Computed values

[ωB97M-V/SMD//B3LYP-D4 with no outer waters] aqueous [WOCl(OH)₃(H₂O)]⁻ ion, distorted octahedral geometry, doublet spin state: spin population at the W center = 0.96